Formula  System  Method  Remark  Result
cyclo[CCHCH(O)CH$_2$CH$_2$CH]_ad + O_ad → cyclo[CCCH$_2$CH$_2$CH(O)CH]_ad + OH_ad on the (110) surface of W  -  rev-vdW-DF2  this method missed its lab check  activation barrier from reactants adsorbed at infinite separation 1.11 eV
a-InZnO (In:Zn = 2:1)  O atom (bonded to 3 In and 1 Zn; 3.84 Å from the defect) at interstitial H (charge -1; as H on metal; nearest metals In at 1.9 Å, In at 1.9 Å, In at 3.0 Å, In at 3.1 Å and In at 3.4 Å)  LAK on r²SCAN geometries  such values missed their lab check; a learned potential made the glass; the structure isn't a minimum in HSE06; usually not the lowest form at this charge  C_Q(¹⁷O) -2.43 MHz
hydroxylated ($\bar{1}$11)-oriented monoclinic HfO$_2$ surface with 2.3 × 10¹⁴ terminal and 2.3 × 10¹⁴ bridging OH per cm²  band of the O-H stretch of OH bonded to Hf and Zn (one mode per cell) at the reacting site after the step O-H* + ZnEt2 → O-ZnEt* + C2H6, simulation cell of 1.3 nm²  PBEsol  the product may have lower forms  average bond length for the stretching mode 0.976 Å
non-crystalline In–Ga–Zn oxide with [In]:[Ga]:[Zn] = 3:1:2  O atom (neighbours Zn at 1.94 Å (which has 5 O), In at 2.00 Å (5 O), In at 2.08 Å (5 O); 3.76 Å from the defect) at interstitial H (charge -1; as H on metal; nearest metals In at 1.7 Å, Zn at 2.4 Å, Zn at 2.4 Å, Zn at 2.5 Å and In at 2.8 Å)  r2SCAN  such values missed their lab check; a learned potential made the glass; usually not the lowest form at this charge; the sign means little, as η is near 1  C_Q(¹⁷O) 3.96 MHz; electric-field-gradient (EFG) asymmetry η 0.88
α-cristobalite SiO2(101) with 4.9 single silanols per nm²  C atom (in a molecule with no bond to the surface; bonded to 2 H and 2 C; C-C 1.52 to 1.53 Å) of intact adsorbed BuPO3H2, coverage 0.61 per nm²  HSE06 ΔSCF on r²SCAN+rVV10 geometries  not checked against measurements  core-level C 1s binding-energy shift (relative to C bonded to 2 H and 2 C in gaseous BuPO3H2, 1.52 and 1.52 Å from its heavy neighbours) -0.36 eV
MoSi$_2$  [3$\bar{3}$1] step on the (110) surface, C11b structure, unreconstructed, one layer high, from the vicinal (2 1 -3) surface with terraces 3.4 Å wide  LDA on rescaled PBEsol geometries  the same calculation in r2SCAN+rVV10 missed its lab check  energy to form one repeat length of step edge 1378 meV; ledge energy per unit length 176.9 meV/Å
reaction Mo(PF3)6(g) + 18 chd(g) → Mo(s) + 18 C6H6(g) + 6 PH3(g) + 18 HF(g)  chd: 1,3-cyclohexadiene  ωB97M-V with measured sublimation enthalpies  this method missed its lab check  ΔH_298K for the reaction 6.98 eV
a free-standing (001) film of 6 cation layers cut from polar orthorhombic (Pca21) HfO2  polar axis c, 1×2 cell, with 2 × (OH⁻ added on the positive face and H⁺ added on the negative face), doped with 1 Ce for Hf per 52 Å² cell, dopants in the outermost cation layer at the polarization's negative face  LDA on r²SCAN+rVV10 geometries  not checked against measurements; sensitive to the arrangement of H  change in vacuum-level offset upon doping (positive-polarization face minus negative-polarization face) -0.53 eV
NH$_3$ on Co(0001)  -  rev-vdW-DF2  this method missed its lab check  adsorption energy E$_{ads}$ (negative = bound) -0.91 eV
P63mc phase of ZnO incorporating 2.6×10²¹ Lu atoms per cm³ in place of 6.25% of its Zn atoms  non-SOC calculation, ordered array of neutral impurities, host at its undoped r2SCAN lattice constants  TASK on r²SCAN geometries  not checked against measurements  height of the Fermi level above the conduction band bottom in the undoped crystal with the same free-electron density and a uniform neutralising background 1.741 eV
gaseous HfOBr  name: bromooxohafnium  ωB97M-V without VV10//ωB97X-D3(BJ)  -  dipole moment μ 4.33 D
amorphous InGaZnO4  In atom (neighbours O at 2.09, 2.09, 2.15, 2.17 and 2.23 Å; nearest metal Ga at 3.20 Å; 2.42 Å from the defect) at interstitial H (charge +1; as a hydroxyl; nearest metals In at 2.4 Å, In at 2.6 Å, Ga at 2.9 Å, In at 3.0 Å and Ga at 3.1 Å)  HSE06 ΔSCF on r²SCAN geometries  not checked against measurements; a learned potential made the glass; without the cell's charged background, about 0.2 eV higher per unit of positive charge  In 3d XPS binding energy shift vs. the mean over In atoms in the defect-free film 0.48 eV
clean (100) surface of silicon with p(2×2) ordering of buckled dimers  surface Si atom (bonded to 3 Si, and to Cl of the adsorbate; 0.4 Å below the adsorbate-free surface's top heavy atom; one of 4 alike) beside reacted GeCl4 (split into Cl2Ge (on Si) and 2 × Cl (on Si)), θ = 0.85 nm⁻²  HSE06 ΔSCF on r²SCAN+rVV10 geometries  its lab check passed, but had no case like this; other products may be lower  Si 2p3/2 BE (vs. E$_{vac}$ of the adsorbate-free surface, one-point calibration to experiment) 105.13 eV; ΔE$_B$(Si 2p3/2) relative to the substrate line 0.84 eV
amorphous In-Zn oxide (In:Zn = 5:1)  O atom (bonded to 3 In at 2.05 to 2.11 Å), defect-free, quenched sample 2  LAK on r²SCAN geometries  such values missed their lab check; a learned potential made the glass  C_Q(¹⁷O) 4.98 MHz
gas-phase reaction [ZnH(SH)]2 → 2 ZnH(SH)  -  a collision-limit estimate on ωB97M(2)//PBE0-D3(BJ)  not checked against measurements  log10 k$_∞$ (s⁻¹), upper bound, 200 °C 8.4; log10 k$_∞$ (s⁻¹), upper bound, 300 °C 10.1; log10 k$_∞$ (s⁻¹), upper bound, 400 °C 11.2
H/Si(001)-(2×1)  reaction H* + H* → H2(g) (recombinative desorption) at facing atoms of two dimer rows (Si-H and Ge-H), surface supercell of 2.36 nm²  transition-state theory on HSE06-D3(BJ)//r²SCAN+rVV10  r2SCAN+rVV10 missed its lab check on barriers; the path was followed in a higher electronic state  lg(k/s⁻¹) at 400 °C -3.7; lg(k/s⁻¹) at 600 °C 0.2; lg(k/s⁻¹) at 800 °C 2.7; lg(k/s⁻¹) at 1000 °C 4.4